Computed values

According to B3LYP-D4/C-PCM, the second intermediate in the aqueous cleavage of the Si-O bond of Si(OH)3-OAl(OH)3⁻ (a cluster model of a silicate of Al) by H3PO4 (3 further explicit waters, etchant at 1 mol/L, associative path; at this point: adduct) has a Si-O distance (bond to the leaving group) of 2.006 Å. According to B3LYP-D4/C-PCM, the intermediate in the aqueous cleavage of the Si-O bond of Si(OSiH3)F2-OSiH3 (a cluster model of SiO2) by H2O2 (keeping its O-O bond) (3 further explicit waters, etchant at 1 mol/L, associative path; at this point: adduct) has a Si-O distance (bond to the leaving group) of 1.668 Å. According to B3LYP-D4/C-PCM, the second intermediate in the aqueous cleavage of the Si-O bond of SiF3-OGe(OH)3 (a cluster model of SiGe's oxide) by acid hydrolysis with H3O⁺ (3 further explicit waters, etchant at 1 mol/L, associative path; at this point: adduct) has a Si-O distance (bond to the leaving group) of 1.654 Å. According to B3LYP-D4/C-PCM, the intermediate in the aqueous cleavage of the Si-O bond of Si(CH(CH3)2)(OH)2-OSiH3 (a cluster model of a low-k film or a silane's monolayer) by water (helped by H3PO4) (3 further explicit waters, etchant at 1 mol/L, associative path; at this point: adduct) has a Si-O distance (bond to the leaving group) of 1.886 Å. At the B3LYP-D4/C-PCM level, the second transition state in the aqueous cleavage of the Si-O bond of Si(CH3)(OH)2-OSiH3 (a cluster model of a low-k organosilicate) by F⁻ with NH4⁺ (3 further explicit waters, etchant at 1 mol/L, its parts already together, associative path; at this point: Si-O breaks) shows a Si-O distance (bond to the leaving group) of 2.284 Å and a magnitude of the imaginary frequency of 176 cm-1. At the B3LYP-D4/C-PCM level, the third transition state in the aqueous cleavage of the Si-O bond of Si(OH)3-OPO(OH)2 (a cluster model of phosphosilicate glass) by water (3 further explicit waters, in pure water, associative path; at this point: Si-O breaks) shows a Si-O distance (bond to the leaving group) of 2.186 Å and a magnitude of the imaginary frequency of 134 cm-1. At the B3LYP-D4/C-PCM level, the third transition state (TS3) on the pathway in which NH₂O⁻ attacks Si(OSiH₃)₃-OH (a cluster representing SiO₂) in water and cleaves its Si–O bond (3 further explicit waters, etchant at 1 mol/L, associative path; at this point: Si-O breaks and H transfer) shows a Si-O distance (bond to the leaving group) of 1.927 Å and a magnitude of the imaginary frequency of 890 cm-1. According to B3LYP-D4/C-PCM, the second intermediate in Si–O bond cleavage of Si(OSiH₃)₃-OH (SiO₂ cluster model) by HF in water (3 further explicit waters, etchant at 1 mol/L, associative path; at this point: adduct) has a Si-O distance (bond to the leaving group) of 1.882 Å, a Si-F distance (new bond) of 1.724 Å and an angle between the new bond and the bond to the leaving group of 178 degrees. At the B3LYP-D4/C-PCM level, the second intermediate in the aqueous cleavage of the Si-O bond of Si(C2H5)(OH)2-OSiH3 (a cluster model of a low-k film or a silane's monolayer) by HF (3 further explicit waters, etchant at 1 mol/L, associative path; at this point: adduct) shows a Si-O distance (bond to the leaving group) of 2.011 Å, a Si-F distance (new bond) of 1.704 Å and an angle between the new bond and the bond to the leaving group of 173 degrees. At the B3LYP-D4/C-PCM level, the second transition state in the aqueous cleavage of the Si-O bond of Si(OH)-O at a corner of the cube Si8O12, whose other corners bear H (a cluster model of SiO2) by OH⁻ (3 further explicit waters, etchant at 1 mol/L, associative path; at this point: Si-O breaks) shows a Si-O distance (bond to the leaving group) of 2.312 Å and a magnitude of the imaginary frequency of 192 cm-1. According to B3LYP-D4/C-PCM, the second intermediate in the aqueous cleavage of the Si-O bond of Si(CH3)(OH)2-OH (a cluster model of a low-k organosilicate) by H3PO4 (3 further explicit waters, etchant at 1 mol/L, associative path; at this point: adduct) has a Si-O distance (bond to the leaving group) of 2.021 Å. According to B3LYP-D4/C-PCM, the first transition state in the aqueous cleavage of the Si-O bond of Si(OH)3-OH by HF2⁻ (no further explicit waters, etchant at 1 mol/L, associative path; at this point: Si-F forms) has a Si-O distance (bond to the leaving group) of 1.657 Å, a magnitude of the imaginary frequency of 171 cm-1, a Si-F distance (forming bond) of 2.183 Å and an angle between the forming bond and the bond to the leaving group of 81 degrees. According to B3LYP-D4/C-PCM, the third transition state for Si–O bond cleavage in SiF₃-OSi(OH)₃ (SiO₂ cluster model) by H₂SO₄ in water (3 further explicit waters, etchant at 1 mol/L, its parts already together, associative path; at this point: H transfer) has a Si-O distance (bond to the leaving group) of 1.877 Å and a magnitude of the imaginary frequency of 259 cm-1. At the B3LYP-D4/C-PCM level, the third transition state in the aqueous cleavage of the Si-O bond of Si(OH)3-OH by HF2⁻ (3 further explicit waters, etchant at 1 mol/L, associative path; at this point: Si-O breaks) shows a Si-O distance (bond to the leaving group) of 2.258 Å and a magnitude of the imaginary frequency of 139 cm-1. At the B3LYP-D4/C-PCM level, the first transition state in the aqueous cleavage of the Si-O bond of Si(OH)3-OSn(OH)3 (a cluster model of a silicate of Sn) by acid hydrolysis with H3O⁺ (3 further explicit waters, etchant at 1 mol/L, associative path; at this point: Si-O forms) shows a Si-O distance (bond to the leaving group) of 1.736 Å, a magnitude of the imaginary frequency of 119 cm-1, a Si-O distance (forming bond) of 2.260 Å and an angle between the forming bond and the bond to the leaving group of 177 degrees. According to B3LYP-D4/C-PCM, the transition state in the aqueous cleavage of the Si-O bond of C6H18O3Si3 (SMILES C[Si]1(C)O[Si](C)(C)[O:2][Si:1](C)(C)O1, between its mapped atoms) by water (3 further explicit waters, in pure water, direct path with no adduct; at this point: Si-O forms, Si-O breaks and 4 H transfers) has a Si-O distance (bond to the leaving group) of 1.956 Å, a magnitude of the imaginary frequency of 518 cm-1, a Si-O distance (forming bond) of 1.838 Å and an angle between the forming bond and the bond to the leaving group of 170 degrees. According to B3LYP-D4/C-PCM, the second intermediate in the aqueous cleavage of the Si-O bond of Si(OH)3-OH by water (3 further explicit waters, in pure water, associative path; at this point: adduct) has a Si-O distance (bond to the leaving group) of 1.720 Å. At the B3LYP-D4/C-PCM level, the third transition state in the aqueous cleavage of the Si-O bond of Si(OH)F2-OSiH3 (a cluster model of SiO2) by water (3 further explicit waters, in pure water, associative path; at this point: H transfer) shows a Si-O distance (bond to the leaving group) of 1.821 Å and a magnitude of the imaginary frequency of 499 cm-1. According to ωB97X-D3(BJ), an intermediate of the gas-phase reaction Al(CH3CH(CH3)O)(CH3)2 + Si(OH)3(Si(OH)3) → Al(Si(OH)3)(CH3)2 + Si(OH)3(OCH(CH3)2) (singlet, whose only reacting bonds are the old Al-O and the new Si-O; second reactant: a molecular model of an oxygen vacancy, which is an Si-Si bond; surface modeled: silica) has a Si-O distance (bond that the reaction forms) of 1.71 Å and a Si-O Mayer bond order (bond that the reaction forms) of 0.87. At the ωB97X-D3(BJ) level, the transition state of the gas-phase ligand exchange Hf(CH3O)4 + Si2H6 → HfH(CH3O)3 + CH3OSiH2SiH3 (singlet path) shows a Si-O distance (forming bond) of 1.84 Å and a Si-O Mayer bond order (forming bond) of 0.63. According to B3LYP-D4/C-PCM, the first TS of the aqueous Si(OSiH₃)(OH)₂-OSiH₃ + HF reaction (Si-O bond breaking, cluster model of SiO₂) (6 further explicit waters, etchant at 1 mol/L, associative path; at this point: Si-F forms) has a Si-O distance (bond to the leaving group) of 1.629 Å, a magnitude of the imaginary frequency of 131 cm-1, a Si-F distance (forming bond) of 2.332 Å and an angle between the forming bond and the bond to the leaving group of 82 degrees. At the B3LYP-D4/C-PCM level, the third transition state (TS3) on the pathway in which OH⁻ attacks SiF₃-OSi(OH)₂F (a cluster representing SiO₂) in water and cleaves its Si–O bond (3 further explicit waters, etchant at 1 mol/L, associative path; at this point: Si-O forms) shows a Si-O distance (bond to the leaving group) of 1.707 Å, a magnitude of the imaginary frequency of 42 cm-1, a Si-O distance (forming bond) of 2.521 Å and an angle between the forming bond and the bond to the leaving group of 85 degrees. At the B3LYP-D4/C-PCM level, the second intermediate in the aqueous cleavage of the Si-O bond of Si(CH2NH2)(OH)2-OSiH3 (a cluster model of a low-k film or a silane's monolayer) by HF with H3O⁺ (3 further explicit waters, etchant at 1 mol/L, its parts already together, associative path; at this point: adduct) shows a Si-O distance (bond to the leaving group) of 2.006 Å, a Si-F distance (new bond) of 1.689 Å and an angle between the new bond and the bond to the leaving group of 176 degrees. According to B3LYP-D4/C-PCM, the first TS in the Si-O bond-breaking reaction of HF₂⁻(aq) with the SiO₂ model cluster Si(OH)₃-OSiH₃ (4 further explicit waters, etchant at 1 mol/L, associative path; at this point: Si-F forms and H transfer) has a Si-O distance (bond to the leaving group) of 1.673 Å, a magnitude of the imaginary frequency of 160 cm-1, a Si-F distance (forming bond) of 2.170 Å and an angle between the forming bond and the bond to the leaving group of 177 degrees.